Calculated properties

Formula  Symmetry  System  Functional  Remark  Result
the aqueous cleavage of the Si-O bond of SiH(OH)2-OSiH3 (a cluster model of hydrogen silsesquioxane) by HF with H3O⁺  -  3 further explicit waters, etchant at 1 mol/L, its parts already together, associative path  r2SCAN-D4/SMD//B3LYP-D4  this method missed its lab check  Gibbs energy of the reactant complex relative to the separated reactants (25 °C) 20.8 kJ/mol
InGaZnO₄  #10  Mg_Zn–W_In pair, Ga and Zn ordered in rows, charge +1, spin 1, on the In site with 6 O at a mean 2.19 Å, about C1 symmetry, nucleus: In with 6 O at 2.14 to 2.24 Å, 3.34 Å from the atom with the most spin, mean of 2 alike  HSE  sensitive to the k-mesh; the isotropic part lacks core polarization  isotropic ¹¹⁵In hyperfine coupling a 236 MHz; axial ¹¹⁵In hyperfine coupling b (A∥ = a + 2b) 2.65 MHz
gaseous Sb(OH)(OiPr)2  -  name: hydroxodiisopropoxoantimony  ωB97M-V//ωB97X-D3(BJ)  -  change in the cation's energy on relaxing from the neutral's geometry -0.57 eV
AlN  -  Y_Al–Nᵢ pair, charge +2, spin 1/2, about C1 symmetry, nucleus: Al with 5 N at 1.86 to 2.14 Å and 2 Al at 2.61 to 2.62 Å, 1.88 Å from the atom with the most spin  r2SCAN on HSE06 geometries  the isotropic part lacks core polarization  isotropic ²⁷Al hyperfine coupling a 4.11 MHz; axial ²⁷Al hyperfine coupling b (A∥ = a + 2b) 3.75 MHz
TiSi2  Cmcm  C49 structure, axes a < c < b, in shear on (010) along [100], other stresses relaxed  r²SCAN  -  volume change (at 1.4% shear strain) 0.0 %; volume change (at 3.5% shear strain) 0.2 %; volume change (at 7% shear strain) 0.6 %; volume change (at 10.5% shear strain) 1.4 %; volume change (at 14% shear strain) 2.5 %; volume change (at 17.5% shear strain) 3.7 %
α-quartz SiO2(10-10) with 7.6 vicinal silanols per nm²  -  ordered monolayer of the aminosilane C12H29NSi (O-H* + R-SiMe2(NMe2) → O-SiMe2R* + HNMe2, R = octyl), molecular coverage 2.55 nm⁻², 2 per periodic cell  r2SCAN+rVV10 on rev-vdW-DF2 geometries  this kind of calculation missed its lab check; such changes were mostly too negative  change in work function on coating (the step in the vacuum level, with no band bending) -1.09 eV
Mo replacing Si near the interface of amorphous SiO₂ on a single MoS₂ layer  -  d = 4.2 Å from interface 2 into a-SiO₂, local coordination 4 × O  TASK  one site in one model; the same calculation in HSE06 missed its lab check  transition level above valence band of monolayer MoS2 (+1/0) 0.44 eV
HfSiO4  I41/amd  Al on Si's site next to F on O's site, charge -1, spin 1/2, about Cs symmetry, nucleus: O with 1 Si at 1.63 Å and 2 Hf at 2.11 to 2.25 Å, 4.35 Å from the atom with the most spin, mean of 2 alike  r2SCAN on HSE06 geometries  this charge is never the stable one; in a test radical the isotropic part was over 25% off the all-electron value  isotropic ¹⁷O hyperfine coupling a -3.27 MHz; axial ¹⁷O hyperfine coupling b (A∥ = a + 2b) -0.11 MHz
GaN  -  Mn_Ga–Fᵢ pair, charge -1, spin 2, about Cs symmetry, nucleus: Ga with 4 N at 1.89 to 1.96 Å, 3.22 Å from the atom with the most spin, mean of 2 alike  DD-PBE0 on HSE06 geometries  the isotropic part lacks core polarization  isotropic ⁶⁹Ga hyperfine coupling a 9.98 MHz; axial ⁶⁹Ga hyperfine coupling b (A∥ = a + 2b) 0.69 MHz
amorphous HfO₂ surface at a coverage of 6.7 OH per nm²  -  N atom (bonded to 2 C and Mo, and to Hf of the surface) of intact adsorbed Mo(NMe2)4, θ = 0.84 nm⁻²  r2SCAN+rVV10  one small patch, and a learned potential made the glass; a lower magnetic state wasn't used; at best metastable, as a reacted form is lower  shortest bond length N-C 1.47 Å; longest bond length N-C 1.48 Å; bond length N-Mo 2.22 Å; bond length N-Hf (to the surface) 2.38 Å; height above the adsorbate-free surface's top heavy atom -0.8 Å
HfZrO₄  #7  C_O–Y_Hf pair, polar orthorhombic phase, Hf and Zr in alternate (001) planes, charge +1, on the O site with 2 Zr at 2.04 to 2.16 Å and 1 Hf at 2.13 Å, atom: Zr with 6 O at 2.03 to 2.28 Å and 1 C at 2.12 Å, 2.1 Å from the defect  r²SCAN  -  Bader charge of Zr (ground state) 2.45 e; change in the Bader charge of Zr (from the perfect crystal) -0.22 e
incoming I atom adsorbed on Ru(0001) with 4.9 C₂H₅ per nm² already on the surface  -  supercell area of 1.02 nm²  rev-vdW-DF2  the layer has a lower arrangement that the search missed; the search may have missed a lower arrangement of the layer  net Bader charge on the adsorbate -0.20 e; work function change on adsorption 0.12 eV; highest harmonic wavenumber of the adsorbate 124 cm-1
HCl/Ge(100) at a coverage of 3.1 HCl per nm² (starting from the clean p(2×2) buckled-dimer surface)  -  recoil ejection of GeCl from the surface, outward momentum normal to the surface imparted to the entire GeCl moiety, attached via 3 Ge–Ge bonds with its Ge lying 2.03 Å beneath the topmost atom, 1.28 nm² simulation cell, 0 K  r²SCAN  -  mean length of its Ge-Ge bonds to the surface (before the kick) 2.48 Å; Ge-Cl bond length within the group (before the kick) 2.19 Å; total Bader charge of the group (before the kick) -0.08 e
NbAl3  I4/mmm  Cu on Al's site, the lowest of the inequivalent sites  optB86b-vdW on r2SCAN geometries  not checked against measurements  solution energy (against bulk Cu and bulk Al) 0.56 eV
sapphire (Al₂O₃)  -  Ca_Al–Hf_Al pair, charge +1, spin 1/2, about C1 symmetry, nucleus: Al with 6 O at 1.80 to 2.01 Å, 1.97 Å from the atom with the most spin  PBEsol on HSE06 geometries  -  quadrupole coupling eQVzz/h of ²⁷Al 4.69 MHz; net spin on the atom (in its Voronoi cell) -0.005 electrons
wurtzite-structure AlN containing 16.7 at.% calcium and 16.7 at.% titanium relative to total cations  -  (0001) film, +3% biaxial strain, one Al₃₂Ca₈Ti₈N₄₈ SQS, lowest-barrier unconstrained switching path found, 48 f.u.  HSE06 on r2SCAN+rVV10 geometries  -  calculated band gap (at the transition state) 2.45 eV
dissociation of adsorbed CoH(PF₃)₄ into adsorbed Co(PF₃)₄ and H on the Cl-covered, Si-terminated CoSi₂(111) surface (5.4 Cl nm⁻²)  -  supercell area of 1.49 nm²  harmonic transition-state theory on RPBE//rev-vdW-DF2  only an estimate, as no saddle converged; may be too fast, as any rise to the separated fragments isn't counted; the reactant is unbound in this method, so this means little  log10 of the forward rate constant in s⁻¹ (200 °C) 1.9; log10 of the forward rate constant in s⁻¹ (300 °C) 3.8; log10 of the forward rate constant in s⁻¹ (400 °C) 5.1
the aqueous cleavage of the Si-Si bond of Si(OH)3-Si(SiH3)2GeH3 (a cluster model of SiGe) by HF  -  3 further explicit waters, etchant at 1 mol/L, associative path  ωB97M-V/SMD//B3LYP-D4  this method missed its lab check  Gibbs energy barrier at 25 °C (largest rise from the reactants or any minimum reached first) 49.8 kJ/mol; log10 of the Eyring rate per bond in s⁻¹ (25 °C, 1 mol/L of etchant) 4.1; log10 of the second-order Eyring rate constant per bond in L mol⁻¹ s⁻¹ (25 °C, dilute limit) 4.1
Si₃N₄/GaN stack with interfaces on the polar GaN faces  -  N atom (bonded to 1 Si at 1.94 Å and 3 Ga at 1.98 to 2.12 Å; 1.9 Å from the defect's centre; 0.6 Å into the GaN from the interface at the N face (000-1) of GaN) at a Si dangling bond (backed by three N) (charge +1; 0.6 Å into the amorphous Si3N4 from the interface at the N face (000-1) of GaN) in a stack  HSE06 ΔSCF  atoms' shifts narrowly missed their lab check; one small model of the interface  core-level N 1s binding-energy shift (relative to the mean line inside the GaN without the defect) 0.94 eV
(111) surface of aluminum, initially bare, with 1.2 oxygen atoms added per square nanometer  -  recoil ejection of Al from the surface, kick along the outward normal to Al, 9 Al-Al and 1 Al-O bonds to the surface, 0.76 Å below the highest atom, 0.83 nm² cell at 0 K, one trajectory at 5.224 eV recoil  r2SCAN molecular dynamics  -  rise of the Al (at 8.76 fs) 0.53 Å; rise of the Al (at 18.08 fs) 1.06 Å; rise of the Al (at 26.19 fs) 1.51 Å; rise of the Al (at 36.62 fs) 2.04 Å; rise of the Al (at 48.27 fs) 2.58 Å; rise of the Al (at 59.4 fs) 3.02 Å
wurtzite-structure GaN containing 8.33 at.% lithium and 16.7 at.% titanium relative to total cations  -  no applied stress, one SQS realization with cell contents Ga₃₆Ti₈Li₄N₄₈  HSE  the same calculation in r2SCAN+rVV10 missed its lab check  optical permittivity perpendicular to c 5.47; optical permittivity along c 5.63
Al–N bond cleavage in Al(OH)₂(H₂O)-NHAl(OH)₂(H₂O) (a cluster model of AlN) by HF₂⁻ in aqueous solution  -  pathway with the entering group first bound to the metal, at 1 M etchant with 3 more explicit waters  LC-ωPBE-D3(BJ)/SMD//B3LYP-D4  this method missed its lab check; includes the metal's uptake of water; the metal may hold too few waters; forms with a further bridge, which can be much lower, were left out  Gibbs energy of the product complex relative to the separated reactants (25 °C) -104.6 kJ/mol
reaction Pt(CH2CHCH2)2* → Pt(CH2CHCH2)(CH2CHCH)* + H* on Si-terminated PtSi(011) (axes b < a < c) precovered with 3.8 CH2CHCH2 per nm²  -  supercell area of 1.58 nm²  rev-vdW-DF2  this method missed its lab check on clean surfaces' barriers; the layer rearranges into a higher form than its reference, and a lower one may exist; any barrier to entering the layer is left out  energy of the transition state relative to the gas-phase reactant -0.64 eV
AlBr₃* → AlBr₂* + Br* on the Al-terminated D0₂₃ ZrAl₃(110) surface  -  -  optB88-vdW//rev-vdW-DF2  the same calculation in rev-vdW-DF2 missed its lab check  activation barrier from the adsorbed reactant 0.02 eV; energy of the transition state relative to the gas-phase reactant -2.31 eV
VC  #225  Oᵢ center, energetically most favorable site, O from gaseous O₂ dislodges C and takes its place, 6 V and 1 C around O, host C moved off regular sites  RPBE on rescaled r2SCAN geometries  not checked against measurements; run without spin, though r2SCAN would give the crystal moments  solution energy (without zero-point energy) 0.56 eV; solution energy (with zero-point energy from r2SCAN) 0.57 eV
gas-phase dissociative ionization e⁻ + AcOtBu → OtBu + CH3CO⁺ + 2 e⁻  -  parent molecule: tert-butyl acetate  CCSD(T)//ωB97X-D3(BJ)  -  thermochemical threshold energy at 0 K 11.18 eV
antiferrodistortive SrTiO₃  -  Ru_Ti center, charge -1, spin 1/2, about C4h symmetry, nucleus: Ti with 6 O at 1.90 to 1.99 Å, 3.88 Å from the atom with the most spin, mean of 4 alike  HSE  some of the distortion may be the host's own  net spin on the atom (in its Voronoi cell) 0.003 electrons; net d spin on the atom (in its PAW sphere) 0.003 electrons
hexagonal La₂O₃  #164  F_O–V_O pair, charge -2, spin 3/2, on the O site with 6 La at a mean 2.73 Å and the O site with 4 La at a mean 2.39 Å, about Cs symmetry, nucleus: La with 6 O at 2.40 to 3.05 Å, 3.76 Å from the atom with the most spin  DD-PBE0 on HSE06 geometries  hardly checked against measurements for such a metal; the ground state is unsure; the orbital term is left out, and may be large; the isotropic part lacks core polarization  isotropic ¹³⁹La hyperfine coupling a 31.6 MHz; axial ¹³⁹La hyperfine coupling b (A∥ = a + 2b) -2.61 MHz
amorphous Ga-Zn oxide (Ga:Zn = 2:1)  -  O atom (of a hydroxyl; neighbours Ga at 1.93 Å (which has 5 O), Zn at 2.18 Å (5 O), Zn at 2.24 Å (5 O); H at 0.971 Å; 0.97 Å from the defect) at interstitial H (charge +1; as a hydroxyl; nearest metals Ga at 2.3 Å, Zn at 2.6 Å, Zn at 2.6 Å, Ga at 3.0 Å and Zn at 3.3 Å), 1 eV broadening, energy scale calibrated to ZnO's measured peak  r2SCAN with a full core hole  not checked against measurements; a learned potential made the glass  peak cross-section of the O K-edge absorption (1st of 3 peaks) 2.00 Mb; peak cross-section of the O K-edge absorption (2nd of 3 peaks) 0.67 Mb; peak cross-section of the O K-edge absorption (3rd of 3 peaks) 0.59 Mb
β-Si₃N₄(0001) with surface densities of 6.0 nm⁻² for NH₂ and 6.0 nm⁻² for NH  -  band of the Si-N stretch of NH bonded to Hf and Si (one mode per cell) at the reacting site before the step N-Hf(NH2)(NEtMe)2* + NH3 → N-Hf(NH2)2(NEtMe)* + HNEtMe (earlier: Hf(NEtMe)4 binds at N-H and loses NEtMe as HNEtMe, then NH3 replaces the grafted group's NEtMe with NH2, releasing HNEtMe), 1.5 nm² surface cell  rev-vdW-DF2  not checked against measurements  infrared intensity (per cell, field normal to the surface) 1.5 km/mol
GaAlAs2 (P-4m2) with Se on 3.12% of the As sites (6.8×10²⁰ cm⁻³)  -  ordered alloy, periodic array of neutral dopants, at the undoped r2SCAN lattice, no spin-orbit coupling  HSE06 on r2SCAN geometries  not checked against measurements  Fermi level above the conduction band edge (undoped host with as many electrons in rigid bands) 0.400 eV; density of states at the Fermi level (undoped host with as many electrons in rigid bands) 4.9e+21 per eV per cm³
amorphous InGaZnO_x (In/Ga/Zn molar ratio 1/3/6)  -  O atom (bonded to 1 Ga and 2 Zn; 2.94 Å from the defect) at interstitial H (charge +1; as a hydroxyl; nearest metals Zn at 2.5 Å, Zn at 2.5 Å, Zn at 2.6 Å, Ga at 3.1 Å and In at 3.6 Å)  r²SCAN  such values missed their lab check; a learned potential made the glass; includes a lasting rearrangement of the glass  quadrupole coupling C_Q of ¹⁷O 4.53 MHz; field-gradient asymmetry η 0.76